compound	case	theory	remark	result
gas-phase reaction MnH(CO)5 → Mn(CO)5 + H	-	ωB97M-V//PBE0-D3(BJ)	not checked against measurements	bond dissociation enthalpy at 298 K 285.1 kJ/mol; Gibbs free energy change of the reaction at 298 K and 1 bar 249 kJ/mol; Gibbs free energy change of the reaction at 500 K and 1 bar 224 kJ/mol; Gibbs free energy change of the reaction at 700 K and 1 bar 199 kJ/mol
H-covered Si(001)-2×1, calculated in a cell of four dimers	reaction H* + H* → H2(g) (recombinative desorption) at the two atoms of one dimer (Si-H and Si-H), 1.18 nm² cell	HSE06-D3(BJ)//r²SCAN+rVV10 with a CCSD(T) cluster correction	not checked against measurements	reaction energy with products at infinite separation 2.19 eV; pre-desorption reaction energy (to adsorbed products) 2.14 eV; desorption energy of the gaseous product 0.05 eV
isolated system of one neutral vanadium atom and one neutral rubidium atom	lowest-lying state found, measured from the free-atom dissociation limit	scalar-relativistic ωB97M-V	not checked against measurements	interaction potential at an internuclear distance of 0.25 Å 8977.7 eV; interaction potential at an internuclear distance of 0.3 Å 5906.4 eV; interaction potential at an internuclear distance of 0.35 Å 4072.3 eV; interaction potential at an internuclear distance of 0.4 Å 2782.9 eV; interaction potential at an internuclear distance of 0.45 Å 1967.6 eV; interaction potential at an internuclear distance of 0.5 Å 1440.2 eV
gas-phase dissociation GeHMe2 → GeHMe + CH3	-	ωB97M-V//ωB97X-D3(BJ)	not checked against measurements	bond dissociation energy at 0 K 2.07 eV
saddle point for H migration into the Ru(0001) surface	hydrogen coverage 1.7 nm⁻², connecting the most favorable sites on the surface and at most 2.15 Å beneath it	rev-vdW-DF2	-	maximum host-atom displacement 0.13 Å; lattice distortion energy of the host 0.28 eV
amorphous oxide with a metal composition of In:Ga:Zn = 4:1:1	In atom (neighbours O at 2.09, 2.09, 2.11, 2.14 and 2.17 Å; nearest metal In at 3.14 Å; 2.36 Å from the defect) at an O vacancy (charge +1; the missing O was bonded to 3 In and 2 Zn; nearest metals In at 2.4 Å, Zn at 2.4 Å, In at 2.5 Å, Zn at 2.5 Å and In at 2.6 Å)	HSE06 on r²SCAN geometries	a learned potential made the glass; it may ionize in a larger cell; this form is never the stable one in HSE06	s-like net spin within the atom's PAW radius 0.003 electrons; l = 1 projected spin population in the atom's PAW augmentation sphere 0.002 electrons; on-site d spin population (PAW sphere) 0.001 electrons
polar o-ZrO2 with 12.5% of the cations replaced by Y, placed by filling adjacent cation planes normal to its b axis in turn, and 3.12% of the O sites vacant for compensation	variable-cell relaxation to zero stress, Zr28Y4O62 supercell	r²SCAN+rVV10	the polar phase is strongly distorted	average Bader charge per Y atom 2.25 e; average Bader charge per Zr atom 2.68 e; average Bader charge per O atom -1.36 e
SiFI3 on a tetragonal MoSi2(110) surface terminated by both Mo and Si atoms	-	detailed balance with unit sticking on optB88-vdW//rev-vdW-DF2	the same calculation in rev-vdW-DF2 missed its lab check on binding energies	log10 of the thermal desorption rate constant k_des in s⁻¹ at 200 °C -15.3; log10 of the thermal desorption rate constant k_des in s⁻¹ at 300 °C -9.6; log10 of the thermal desorption rate constant k_des in s⁻¹ at 400 °C -5.7
Hf-doped SnO2 (P42/mnm, 3.12% of Sn sites substituted, 8.6×10²⁰ cm⁻³)	periodic neutral impurities, r2SCAN lattice of the undoped host, spin-orbit coupling neglected	TASK on r²SCAN geometries	not checked against measurements	doping-induced valence band edge shift (aligned at the host cores) -0.001 eV; spectral weight retained by the valence band edge 100 %; Hf contribution to the valence band maximum 0.0 %; ΔEC on doping (host-core aligned) 0.118 eV; spectral weight retained by the conduction band edge 97 %; projection of the CBM state onto Hf 0.6 %
vacancy-compensated Ge-doped zinc-blende AlN (Ge on 12.5% and vacancies on 4.17% of cation sites)	zero stress, one Al40Ge6N48 special quasirandom structure (SQS)	DFT-r2SCAN	not checked against measurements	lattice parameter a 4.382 Å
amorphous InGaZnO4 with a low mass density of 5.53 g cm⁻³	In atom (bonded to 6 O at 2.11 to 2.31 Å), quenched sample no. 3, free of defects	HSE06 on r²SCAN geometries	such values missed their lab check, which had only other elements; a learned potential made the glass	C_Q(¹¹⁵In) 138 MHz
a (100) superlattice of rutile TiO2 and SnO2	1 and 1 cation planes in turn, stress-free, space group Cmm2	DFT-PBEsol	not checked against measurements	calculated band gap 1.93 eV
organosilica glass (SiCOH) with Si:CH3 = 3:1 (model composition Si30C10O55H30)	reaction Si-O + H2O → Si-OH + H-O of one molecule with one Si-O bond, scission of one 1.64 Å bond chosen for its low-lying transition state, with 3 O and 1 C around the attacked silicon and 2 Si subtending 124° at the leaving oxygen	rev-vdW-DF2 on r²SCAN+rVV10 geometries	barely checked against measurements; the glass is a bond-switching model; probably about 0.2 eV too low, to judge by coupled cluster on molecules	relative TS energy ΔETS (w.r.t. the gas-phase reactant and guest-free glass) 0.67 eV; energy barrier relative to the most stable pre-reaction complex at the bond 1.13 eV
SiH2F2 on Si-terminated C54-TiSi2(111)	-	detailed balance with unit sticking on r²SCAN+rVV10//rev-vdW-DF2	the same calculation in rev-vdW-DF2 missed its lab check on binding energies; some starts fell apart, so it may be short-lived	log10 of the thermal desorption rate constant k_des in s⁻¹ at 200 °C 11.3; log10 of the thermal desorption rate constant k_des in s⁻¹ at 300 °C 12.1; log10 of the thermal desorption rate constant k_des in s⁻¹ at 400 °C 12.6
A-type La2O3	Al on the La site (Al_La), charge +1, spin 1/2, about Cs symmetry, nucleus: Al with 4 O at 1.80 to 1.81 Å, part of the defect, 3.39 Å from the atom with the most spin	DFT-HSE06	the isotropic part lacks core polarization	principal ²⁷Al hyperfine coupling of smallest magnitude -0.68 MHz; intermediate-magnitude principal value of the ²⁷Al hyperfine tensor -2.05 MHz; largest-magnitude principal component of A(²⁷Al) -2.27 MHz
wurtzite-structure ZnO containing 8.33 at.% sodium and 8.33 at.% indium relative to total cations	zero stress, one Zn40Na4In4O48 special quasirandom structure (SQS)	r²SCAN+rVV10	-	average Born effective charge of Zn perpendicular to the c axis 2.09 e; average Born effective charge of Zn, ∥ c 2.11 e; average Born effective charge of Na perpendicular to the c axis 1.01 e; average Born effective charge of Na, ∥ c 1.09 e; average Born effective charge of In perpendicular to the c axis 2.92 e; average Born effective charge of In, ∥ c 3.00 e